First-principles data

Within LDA, Ni2PCl in P-4m2 is found to have a theoretical bandgap of 0.00 eV.